First-principles data

scheelite-type scandium vanadate in I41/a, tetragonal, scandium-site sodium, 1 in every 4 substituted | GGA-PBEsol | ΔE_sub 8.5 eV
InS (indium monosulfide), indium-site tin in a sheet, 1 in every 18 substituted | TM (remark: doubtful: it includes the strain energy of another functional's geometry) | ΔE_sub 1.3 eV
Sc3Cu4Sn2 in P31m, trigonal, copper-site zinc (9-fold site), 1 in every 12 substituted | vdW-DF-cx (remark: doubtful: it includes the strain energy of another functional's geometry) | ΔE_sub -0.4 eV
TaNb in Fd-3m, cubic, niobium-site titanium, 1 in every 16 substituted | HSE | ΔE_sub 0.2 eV
NbOBr2, In substituting for Nb in a sheet, 1 in 8 | PET-OMAD-S (machine-learned potential) | ΔE_sub 2.4 eV
Ba2Nb5O9 in P4/mmm, tetragonal, niobium-site indium (5-fold site), 1 in every 10 substituted | DFT-LDA (remark: doubtful: it includes the strain energy of another functional's geometry) | ΔE_sub 2.9 eV
Sr2PtNSb in P4/mmm, tetragonal, antimony-site indium, 1 in every 6 substituted | PET-OMat-S (machine-learned potential) | ΔE_sub 0.9 eV
RuIr2Cu2Al4 in C2, monoclinic, ruthenium-site iron, 1 in every 4 substituted | BEEF-vdW (remark: doubtful: it includes the strain energy of another functional's geometry) | ΔE_sub -0.6 eV
HfNbCoSi2 in C2/m, monoclinic, silicon-site gallium (next to 3 Co, 4 Hf, 1 Nb and 1 Si), 1 in every 12 substituted | PET-MAD-S 1.6 (machine-learned potential) | ΔE_sub 0.9 eV
CdIn4Sb4S in Cm, monoclinic, antimony-site germanium (site 4 of 4), 1 in every 12 substituted | rev-vdW-DF2 (remark: doubtful: it includes the strain energy of another functional's geometry) | ΔE_sub 0.9 eV
CsRb2Ag3Bi2 in R-3m, rhombohedral, silver-site platinum, 1 in every 12 substituted | vdW-DF-cx (remark: doubtful: it includes the strain energy of another functional's geometry) | ΔE_sub 0.6 eV
U2Ir2In in P4/mbm, tetragonal, indium-site cadmium, 1 in every 6 substituted | r²SCAN (remark: doubtful: it includes the strain energy of another functional's geometry) | ΔE_sub 0.6 eV